DFT results

trigonal Ca2BaBr6 in P-31m, No. 162, [0001] axis strained uniaxially by +2.4% by LDA → lowest optical-branch frequency at the BZ center (negative for an imaginary mode) 14.59 cm⁻¹